DFT results

With r²SCAN shifted to the HSE06 gap + SOC, we obtain for CdI2 (R-3m, #166) a long-wavelength refractive index of 2.24, an optical dielectric constant of 5.00, a real refractive index (589 nm) of 2.35, a static electronic birefringence of 0.032, a birefringence (λ = 589 nm) of 0.035 and a V-number of 14. Experiment gives CdI2 (phase not stated) a refractive index of 2.7 (at 600 nm), an electronic permittivity of 4.3 (along c, infrared reflectivity) and a size of the birefringence of 0.2 (single crystal, at 650 nm, approximate, uniaxial negative).